DFT results

Crystal, System, Theory, Ionization energy [eV]
AuCl, "sheet, +0.5% biaxial strain in its plane", SCAN, 5.7